First-principles data

crystal & symmetry & system & theory & remark & result \\
\hline
α-B$_2$EuO$_4$ & - & - & r2SCAN+U & - & Curie temperature 4.0 K; magnetic transition temperature from mean-field theory (MFT) 7.0 K; T$_{CW}$ 7.0 K; magnon band width 1.0 meV; D$_{sw}$ 0.93 meV Å²; exchange stiffness constant A$_{ex}$ 0.03 pJ/m \\
glassy Ga$_8$Te$_{71}$Se$_{21}$ & - & - & r2SCAN+rVV10 & - & per-atom formation energy -0.010 eV atom⁻¹ \\
CdIr2Se4 & Fd-3m & 193Ir Mössbauer spectrum & r²SCAN & - & Mössbauer quadrupole splitting of iridium -1.82 mm/s; iridium electric field gradient (V$_{zz}$) -11.8 ×10²¹ V/m²; Ir quadrupolar asymmetry parameter η$_Q$ 0.00 \\
La$_{10}$Se$_{19}$ & #86 & point defect $\mathrm{H_{i}}$ & HSE06 & - & E(+1/-1) - E$_{VBM}$ 0.82 eV; E$_{CBM}$ - E(+1/-1) 0.23 eV \\
CaFe2Ga9 & P6/mmm & - & r2SCAN + SOC & - & iron orbital moment m$_{orb}$ for S ∥ c 0.023 μ_B; Fe orbital moment for magnetization along the a axis 0.036 μ_B \\
cubic SrTiO$_3$ (110) deposited on rhombohedral Bi$_2$Te$_3$ (0001) & - & - & r2SCAN+rVV10 with HSE06 band edges & - & VBO (film relative to the substrate) -1.95 eV; CBO (film relative to the substrate) 1.30 eV \\
AgAl$_2$AuO$_4$ & #187 & - & r2SCAN + SOC & The undoped crystal's own electrons and holes change the coefficient by 10 μV/K or more up to 10¹⁸ per cm³ at 600 K and up to 10¹⁹ at 900 K, and the second set's often at heavier doping and lower temperature too. Those values hang on the gap, and on giving electrons and holes the same relaxation time. r2SCAN usually makes a gap too narrow. HSE06 gives these bands a gap of 1.36 eV & σ/τ at zero doping and T = 300 K 1.7e-05 ×10¹⁸ per Ω m s \\
Ba2InGaSe5 & Cmc21 & - & r2SCAN+rVV10 & - & 1D u$_{rms}$(Ba) at 0 K 0.041 Å; 1D u$_{rms}$(In) at 0 K 0.044 Å; 1D u$_{rms}$(Ga) at 0 K 0.046 Å; 1D u$_{rms}$(Se) at 0 K 0.046 Å \\
Li$_2$O$_4$U & #62 & - & r2SCAN + SOC & - & undoped Seebeck coefficient α at 900 K (scattering rate ∝ DOS) 1104 uV/K \\
CaCrO$_8$P$_2$ & #12 & - & r2SCAN + SOC & - & μ$_{orb}$ of Cr (spins ∥ [1 0 0.84]) -0.047 μ_B; Cr orbital magnetic moment (spin quantization axis along [2 0 $\bar{3}$]) -0.028 μ_B \\
Sb$_4$SiTe$_7$ & #164 & free holes & r2SCAN + SOC & The undoped crystal's own electrons and holes change the coefficient by 10 μV/K or more up to 10¹⁸ per cm³ at 300 K, up to 10¹⁹ at 600 K and up to 10²⁰ at 900 K, and the second set's often at heavier doping and lower temperature too. Those values hang on the gap, and on giving electrons and holes the same relaxation time. r2SCAN usually makes a gap too narrow. HSE06 gives these bands a gap of 0.08 eV & absolute Seebeck coefficient S(T = 300 K) at doping level N = 1e+21 cm⁻³ 8 uV/K \\
CoFe$_2$Pt$_6$ & #69 & - & r2SCAN + SOC & - & iron orbital moment m$_{orb}$ for S ∥ c 0.057 μ_B; cobalt orbital moment m$_{orb}$ for S ∥ c 0.024 μ_B; Fe orbital moment for magnetization along the a axis 0.057 μ_B; Co orbital moment for magnetization along the a axis 0.027 μ_B \\
AuPb$_4$Rb$_3$ & #59 & - & r²SCAN & - & gold electric field gradient (V$_{zz}$) -38.1 ×10²¹ V/m²; Au quadrupolar asymmetry parameter η$_Q$ 0.12; absolute value of the nuclear quadrupole coupling constant of gold 503 MHz; highest ν$_{NQR}$(Au) 252 MHz \\
Ga$_3$IrMg & #11 & Ir-193 Moessbauer spectrometry & r²SCAN & - & Mössbauer quadrupole splitting of iridium 3.62 mm/s; iridium electric field gradient (V$_{zz}$) 22.5 ×10²¹ V/m²; Ir quadrupolar asymmetry parameter η$_Q$ 0.50 \\
IrIn8Bi2 & P-1 & - & r²SCAN & - & iridium electric field gradient (V$_{zz}$) 5.15 ×10²¹ V/m²; Ir quadrupolar asymmetry parameter η$_Q$ 0.31; absolute value of the nuclear quadrupole coupling constant of iridium 102 MHz; highest ν$_{NQR}$(Ir) 51.6 MHz \\
Co$_3$CrS$_4$ & #8 & - & r²SCAN & - & average Bader volume of Co 12.4 Å³; average Bader volume of Cr 9.9 Å³; average Bader volume of S 24.5 Å³ \\